Computed values

At the r²SCAN level, copper chromium disulfide (space group P3m1) shows a hole eff. mass (ab plane) of 1.8 m0 and a m_h* along c of 1.2 m0.
According to HSE, PdS (space group P42/mmc) has a calculated min. direct gap of 1.05 eV, a calculated SOC-corrected band gap of 0.99 eV and a calculated smallest same-k valence-to-conduction gap with SOC of 0.99 eV. Experiment gives PdS (P42/m) a band gap of 1.6 eV.